DFT results

Calculations on lutetium copper zinc telluride (LuCuZn2Te4) (R3m, No. 160) with r2SCAN+rVV10 yield a formation energy of -0.74 eV/atom.
With HSE06, we obtain for CdZn(CN$_{2}$)$_{2}$ (I2$_{1}$2$_{1}$2$_{1}$) a formation energy of 0.01 eV/atom.